Within r²SCAN+rVV10, the (1 0 1) surface plane of Mg₂Pt₄Pd₂B (magnesium platinum palladium boride) (I4/mmm) (slab thickness = 9.3 Å) is found to have a surface energy γ of 2.00 J m-2. The (11-20) surface of Hf2TiVN4 (R-3m) (4.6 Å film) was studied in HSE06 (remark: doubtful: it includes the strain energy of another functional's geometry), where its surface energy γ equals 2.83 J m-2. Within LDA, the (112̄0) surface plane of LaNiSi₂ (lanthanum nickel silicide) (R3̄m) (slab thickness = 7.8 Å) (remark: doubtful: it includes the strain energy of another functional's geometry) is found to have a surface energy γ of 1.46 J m-2. Within r²SCAN, the (0 1 0) surface plane of La₂WMoC₃ (lanthanum tungsten molybdenum carbide) (Cm) (slab thickness = 6.8 Å) is found to have a surface energy γ of 1.67 J m-2. The (101̄0) surface plane of FeCo₄Pt intermetallic (P6/mmm) (slab thickness = 6.9 Å) was studied in PBEsol, where its surface energy γ equals 2.57 J m-2. The (1 0 0) surface plane of Mg₂Cd₃S₄Se (Imm2) (slab thickness = 8.2 Å) was studied in r²SCAN, where its surface energy γ equals 0.51 J m-2. The (0 1 0) surface plane of Mg₂MnGaN₄ (magnesium manganese gallium nitride) (Pmn2₁) (slab thickness = 11.4 Å) was studied in HSE06, where its surface energy γ equals 1.31 J m-2. Within HSE06, the (1 1 0) surface plane of TiMoC (titanium molybdenum carbide) (I4₁md) (slab thickness = 7.5 Å) (remark: doubtful: it includes the strain energy of another functional's geometry) is found to have a surface energy γ of 3.01 J m-2. The (100) surface of Ir5Pt (Cmmm) (7.7 Å film) was studied in MS0 (remark: doubtful: it includes the strain energy of another functional's geometry), where its surface energy γ equals 3.23 J m-2. Within r²SCAN+SOC, the (0 0 1) surface plane of SrPd₄Si₂ (strontium palladium silicide) (P4₂/mnm) (slab thickness = 3.8 Å) (remark: doubtful: it includes the strain energy of another functional's geometry) is found to have a surface energy γ of 1.32 J m-2. The (110) surface of Hf2TaRu (P4/mmm) (9.1 Å film) was studied in MS1 (remark: doubtful: it includes the strain energy of another functional's geometry), where its surface energy γ equals 2.11 J m-2. Within MEAM (force field), the (1 1 1) surface plane of Fe (iron) (Fm3̄m) (slab thickness = 5.9 Å) is found to have a surface energy γ of 2.09 J m-2. When Fe (Im-3m) is measured, the mean surface energy is 2.1 J/m² (generally measured just below the melting point). The (0 0 1) surface plane of Cu₂In intermetallic (Cmcm) (slab thickness = 6.4 Å) was studied in r²SCAN, where its surface energy γ equals 1.01 J m-2. The (001) surface of Mn2Fe (C2/c) (3.9 Å film) was studied in r²SCAN, where its surface energy γ equals 2.87 J m-2. The (112̄0) surface plane of Y₂BiTe (yttrium bismuth telluride) (R3̄m) (slab thickness = 8.7 Å) was studied in AM05 (remark: doubtful: it includes the strain energy of another functional's geometry), where its surface energy γ equals 0.89 J m-2. Within PBEsol, the (11-20) surface of InAlO3 (R3c) (5.1 Å film) is found to have a surface energy γ of 1.28 J m-2. Within r²SCAN, the (1 0 0) surface plane of In₄SbTe₃ (I4/mmm) (slab thickness = 9.2 Å) is found to have a surface energy γ of 0.27 J m-2. Within LDA, the (0 0 1) surface plane of Rh₂In₅ intermetallic (C2/m) (slab thickness = 14.3 Å) (remark: doubtful: it includes the strain energy of another functional's geometry) is found to have a surface energy γ of 1.19 J m-2. The (0 0 1) surface plane of monoclinic cesium tin trichloride (P2₁/c) (slab thickness = 23.0 Å) was studied in r²SCAN (remark: doubtful: it includes the strain energy of another functional's geometry), where its surface energy γ equals 0.07 J m-2. Within HSEsol, the (1 0 0) surface plane of Ca₂Pb (dicalcium plumbide) (Pnma) (slab thickness = 14.7 Å) (remark: doubtful: it includes the strain energy of another functional's geometry) is found to have a surface energy γ of 0.66 J m-2. The (0 0 1) surface plane of V₄SbSe₈ (F4̄3m) (slab thickness = 15.3 Å) was studied in HSE06 (remark: doubtful: it includes the strain energy of another functional's geometry), where its surface energy γ equals 0.03 J m-2. The (110) surface of VCrFe2 (F-43m) (6.0 Å film) was studied in SOGGA (remark: doubtful: it includes the strain energy of another functional's geometry), where its surface energy γ equals 3.21 J m-2. The (100) surface of FrCuF3 (I4/mcm) (13.3 Å film) was studied in vdW-DF2, where its surface energy γ equals 0.29 J m-2. The (110) surface of MgY3Pd2CuAl2 (Amm2) (3.8 Å film) was studied in HSEsol (remark: doubtful: it includes the strain energy of another functional's geometry), where its surface energy γ equals 1.47 J m-2. The (10-10) surface of PtAg5 (P-62m) (17.0 Å film) was studied in BEEF-vdW (remark: doubtful: it includes the strain energy of another functional's geometry), where its surface energy γ equals 0.87 J m-2. The (001) surface of Sc2InN3 (Cmcm) (6.8 Å film) was studied in HSE06, where its surface energy γ equals 1.12 J m-2. The (11-20) surface of Hf2CSe (R3m) (5.1 Å film) was studied in HSE06 (remark: doubtful: it includes the strain energy of another functional's geometry), where its surface energy γ equals 2.15 J m-2. Within MACE-MPA-0 (machine-learned potential), the (1 0 0) surface plane of TaRuCo₂ intermetallic (I4/mmm) (slab thickness = 5.5 Å) is found to have a surface energy γ of 2.62 J m-2. Within PET-OMat-S (machine-learned potential), the (101̄0) surface plane of La₂Cu₃Ga₆ intermetallic (P6̄2m) (slab thickness = 19.7 Å) (remark: doubtful: the cells may differ in a second way, such as a distortion that only some of them made, so their differences needn't come from the stated change) is found to have a surface energy γ of 0.94 J m-2. The (1 0 0) surface plane of Ta₅Mo intermetallic (C2/m) (slab thickness = 9.8 Å) was studied in PET-OMat-S (machine-learned potential), where its surface energy γ equals 2.57 J m-2. Within PET-MAD-S 1.6 (machine-learned potential), the (112̄0) surface plane of hcp tin (slab thickness = 8.4 Å) is found to have a surface energy γ of 0.31 J m-2. Experiment gives Sn (I41/amd) a mean surface energy of 0.685 J/m² (in Sn vapour, wire stretching). Within r²SCAN, the (1 1 0) surface plane of K₂OsBr₆ (potassium hexabromoosmate) (C2/m) (slab thickness = 17.6 Å) is found to have a surface energy γ of 0.08 J m-2.